Simulation summary

methylated amorphous SiO2 (a model of SiOCH), with 2.8 Si-CH3 and 1.4 OH per nm², full inhibitor layer of bis(dimethylamino)dimethylsilane (bound by SiMe2(NMe2)2 + H* → SiC4H12N* + C2H7N), 1.45 nm² cell, 0.7 molecules per nm² | r²SCAN+rVV10 (remark: another form might fill its gaps; one patch of a glass that a learned potential made; the slab may have a lower form) | highest occupied level of the slab (relative to vacuum) -5.03 eV | lowest unoccupied level of the slab (relative to vacuum) -1.20 eV
melt-quenched amorphous InGaZnO4 (quench rate 3 K/ps), Zn atom (bonded to 4 O; 2.82 Å from the defect) at an O vacancy (charge +2; the missing O was bonded to 2 Ga and 1 Zn; nearest metals Ga at 1.9 Å, Ga at 2.0 Å, Zn at 2.7 Å, Zn at 2.8 Å and Zn at 3.2 Å) | r2SCAN meta-GGA (remark: such values missed their lab check; a learned potential made the glass) | quadrupole coupling C_Q of ⁶⁷Zn 29.8 MHz | field-gradient asymmetry η 0.39